Ga2AsBi (I-42d), (110) surface, 19.1 Å film by DFT (r2SCAN) => mean distance to the nearest neighbour 2.528 Å, distance between the film's outermost nuclei 17.69 Å, shortest distance between two atoms 2.418 Å